Zn2STe in P3m1, neutral Zn vacancy defect (next to 3 S and 1 Te), 36-atom supercell, referenced to the pure elements | DFT-PBEsol (remark: doubtful) | E_f 1.67 eV
Cs2ClBr in P4/mmm, neutral Cs vacancy defect, 32-atom supercell | DFT-PBEsol (remark: doubtful: the moment doesn't fit the electron count, so bands are partly filled on this k-mesh) | computed widest DOS gap near the Fermi level EF 4.792 eV | computed HOMO-LUMO gap 0.000 eV
WMoO6 in Pm, sheet, 2 layers | rev-vdW-DF2 (remark: doubtful) | conduction band minimum below the vacuum level 7.21 eV
α-tungsten silicide, vanadium dopant on a W site, 1/9 substitution | DFT-PBEsol | a 3.194 Å | length of lattice vector c 7.815 Å | mean dopant-site bond length (CN = 10) 2.576 Å | atomic volume change ΔΩ/Ω0 -0.674 %
Ga5As4Sb in Cm, neutral interstitial F atom, 30-atom supercell, referenced to the pure elements | DFT-r2SCAN (remark: doubtful: it includes the strain energy of another functional's geometry) | E_f -2.14 eV
AgCo in P-6m2, (11-20) surface plane, 8.0 Å thick film | DFT-PBEsol | mean nearest-neighbour distance 2.437 Å | height difference between the highest and lowest nuclei in the film 7.082 Å | closest atom–atom distance 2.215 Å
HfZrO4 in P21/m, (010) surface, 7.2 Å film | HSE06@PBE | computed lowest direct band-gap energy E_dir 5.595 eV
VRuO4 in P21/c, (010) surface plane, 7.2 Å thick film | DFT-r2SCAN | vacuum work function 5.50 eV
Zr2ScC3 in I4/mmm, (001) surface plane, 20.8 Å thick film | DFT-PBE | N(E) within ~0.2 eV of EF 0.425 states/eV per atom
As4S3Se3 in Cm | PBE+D3(BJ) | directional harmonic mean hole mass ⟨1/mh*⟩⁻¹ 0.361 m_0
molybdenum hemicarbide in P-3m1, (11-20) surface plane, 7.7 Å thick film | DFT-PBEsol (remark: doubtful: it includes the strain energy of another functional's geometry) | γ_surf 3.37 J/m²
InGaAl2O6 in Cm | revPBE | volume 11.4 Å^3/atom
Pb4SnSe4Te in R3m, (11-20) surface, 4.3 Å film | PW91 (remark: doubtful: it includes the strain energy of another functional's geometry) | γ_surf 0.18 J/m²
GaIn4P5 in Cm, neutral interstitial In, 30-atom supercell, referenced to the pure elements | r²SCAN+D4 (remark: doubtful: it includes the strain energy of another functional's geometry) | E_f 2.98 eV
NbTaN2 in Pmma, Pb dopant on a Nb site, 1/8 substitution | DFT-PBE | substitutional energy 6.35 eV
Mo2Te3S in Cm, sheet, 1 layer | DFT (LDA) (remark: doubtful: it includes the strain energy of another functional's geometry) | formation energy per atom -0.43 eV per atom
Mo2WZrSi4 in Pmm2, Ag dopant on a W site, 1/4 substitution | DFT-PBE | substitutional energy 0.91 eV
α-lithium aluminium oxide in R-3m | PBE0@PBE | computed E_gap 9.02 eV
L12 ZnPt3, neutral Zn-on-Pt antisite, 32-atom supercell | DFT-PBE | N(E) within ~0.4 eV of EF 0.710 states/eV per atom
NiRuSi4 in P4/mmm, (101) surface plane, 12.7 Å thick film | r²SCAN+rVV10 (remark: doubtful: the cells may differ in a second way, such as a distortion that only some of them made, so their differences needn't come from the stated change) | N(E) within ~0.2 eV of EF 0.285 states/eV per atom
Ca4Se3S in Pm-3m | PET-MAD-S 1.6+D3(BJ) (machine-learned potential) | Debye temperature from elastic constants 361.9 K
Ni3Co3Mn2 in P-4m2 | WC | N(E) within ~0.4 eV of EF 1.405 states/eV per atom | degree of spin polarisation around EF 14.71 % | largest local magnetic moment (spin contribution) 2.770 μ_B
Hf2TaNbTi4O16 in Imm2 | DFT-PBEsol | average distance between Ta and its 6 nearest neighbours 1.988 Å
Cu2Ni in Immm, (010) surface plane, 3.5 Å thick film | PET-OMat-S (machine-learned potential) | γ_surf 1.86 J/m²